Computed values

Within r2SCAN + T-matrix, S on O's site in wurtzite ZnO (P63mc) (neutral) (remark: not checked against measurements) is found to have a lowest phonon scattering resonance frequency (sharp or broad) from phase-shift analysis of 2.7 THz. the reaction MoOF4 + (CH3)2NNH2 → MoO(CH3N(CH3)NH)F3 + HF in the gas phase was studied in r2SCAN-D4//ωB97X-D3(BJ) (remark: the same calculation in ωB97M-V missed its lab check on activation energies; the saddle lies below the separated products), where its singlet TS enthalpy relative to isolated reactants (T = 298 K) equals -37.5 kJ mol⁻¹. Within r2SCAN, O-site N next to In-site Ti in bixbyite indium oxide (Ia-3) (in its lowest form at each charge) (remark: not checked against measurements) is found to have a trap level E_t − E_v (+3/+2) of 0.31 eV, a ∂(ε(+3/+2) − E_VBM)/∂P of -38 meV/GPa and a pressure coefficient of the (+3/+2) transition level relative to the conduction band, as depth below the CBM of 72 meV/GPa. Within RPBE//rev-vdW-DF2, the reaction AlH(CH3)2* → AlH(CH3)* + CH3* on Al-terminated RuAl(100) precovered with 1.9 chd per nm² (1.61 nm² cell, chd: 1,3-cyclohexadiene) (remark: this method puts whole depositions too far uphill) is found to have an energy of reaction with all species adsorbed separately of 0.15 eV. Vacancy-mediated Ni diffusion in niobium disilicide (P6222) (on Si's site, paired with a vacancy of Si) was studied in optB86b-vdW on r2SCAN geometries (remark: not checked against measurements; activation energies built on it missed their lab check), where its energy barrier for migration parallel to [001] equals 0.71 eV, its upper bound on the migration barrier for three-dimensional diffusion equals 0.95 eV and its highest transition-state energy among the impurity hops, referenced to the ground-state impurity–vacancy complex equals 0.71 eV. the aqueous cleavage of the In-N bond of InF2(H2O)-NHIn(OH)2(H2O) (a cluster model of InN) by water (3 further explicit waters, in pure water, hydrolysis) was studied in ωB97M-V/SMD//B3LYP-D4 (remark: this method missed its lab check; includes the metal's uptake of water; the metal may hold too few waters; forms with a further bridge, which can be much lower, were left out), where its complexation free energy at 25 °C (reactant complex minus separated reactants) equals -56.1 kJ mol⁻¹, its G_rel(TS) referenced to separated reactants, In-N bond cleavage plus H transfer, 25 °C equals 12.5 kJ mol⁻¹ and its ΔG of the product complex vs. separated reactants (25 °C) equals -60.9 kJ mol⁻¹. Within optB88-vdW on rev-vdW-DF2 geometries, an ordered monolayer of the carboxylic acid C5H10O2 (R-COOH → RCOO* + H*, R = butyl, H* on a surface anion) on pristine (10-10) face of GaN (2.43 molecules per nm², 2 per cell) (remark: not checked against measurements) is found to have a per-molecule reaction energy ΔE_r (from the uncoated surface and gaseous reactant, ΔE_r < 0 favorable) of -3.96 eV. Within r2SCAN, an In atom (bonded to 4 O; to 5 O without the defect; 2.51 Å from the defect) at an O vacancy (charge +2; the missing O was bonded to 1 In and 2 Ga; nearest metals Ga at 2.4 Å, In at 2.5 Å, Ga at 2.5 Å, In at 3.1 Å and Ga at 3.6 Å) in In-Ga-O in the amorphous phase (In:Ga at. ratio 1:2) (remark: such values missed their lab check, which had only other elements; a learned potential made the glass; includes a lasting rearrangement of the glass) is found to have a ¹¹⁵In NQCC (C_Q) of -361 MHz and an electric-field-gradient (EFG) asymmetry η of 0.12. Within r2SCAN, vacancy-mediated Os diffusion in nickel monoaluminide (Pm-3m) (on Ni's site, paired with a vacancy of Ni) (remark: not checked against measurements; activation energies built on it missed their lab check) is found to have a 3D migration barrier of 3.97 eV and a highest transition-state energy among the impurity hops, referenced to the ground-state impurity–vacancy complex of 3.97 eV. An interstitial H atom next to a Zr vacancy defect in zirconium trialuminide (I4/mmm) (D023 structure) was studied in r2SCAN, where its defect relaxation volume (200-site supercell) equals -5.5 Å^3, its minimum interatomic distance between the defect atom and Al equals 2.07 angstrom, its distance from the H defect atom to the center of the vacant site equals 1.79 angstrom and its Bader charge on the H point-defect atom equals -0.92 e. Within PBEsol + Landauer transport, Cl at the [1-10]-tilt Σ3 (111) symmetric grain boundary in bcc W (interstitial, 2.87 solute atoms per nm²) (remark: the same calculation in r2SCAN missed its lab check on pure metals' clean boundaries; the solute changed the boundary's structure; the functionals differ widely on the added resistance; may not be converged; the boundary changed form in its last relaxation) is found to have a solute-induced increase in specific grain boundary resistance of -0.21 fΩ m², a RA product of 1.20 fΩ m², a ⟨R⟩, average electron reflection probability of 52.8 % and an area-normalized Landauer conductance of 0.4389 ×10¹⁵ S/m². Within r2SCAN + Boltzmann transport, GaPtSc (Pnma) (remark: this method missed its lab check) is found to have an electrical resistivity due to phonon scattering at 373 K, current along a of 28.7 μΩ-cm, a ρ_ph along the b axis at 373 K of 34.0 μΩ-cm, an electrical resistivity due to phonon scattering at 373 K, current along c of 52.6 μΩ-cm and a phonon-limited electrical resistivity at 373 K, averaged over directions of 36.0 μΩ-cm.